First-principles data

Hf$_2$ZrPdCu$_2$Al$_3$ (Amm2) by r²SCAN → electric field gradient V$_{zz}$ at Cu -3.56 ×10²¹ V/m², Cu-site field-gradient asymmetry parameter 0.19, Cu quadrupolar coupling constant C$_Q$ (absolute value) 18.9 MHz, frequency of the uppermost Cu NQR line 9.53 MHz
Sr$_4$P$_2$O (P2$_1$/m) by r²SCAN+rVV10 → electric field gradient V$_{zz}$ at O 1.04 ×10²¹ V/m², O-site field-gradient asymmetry parameter 0.56, O quadrupolar coupling constant C$_Q$ (absolute value) 0.646 MHz, frequency of the uppermost O NQR line 0.184 MHz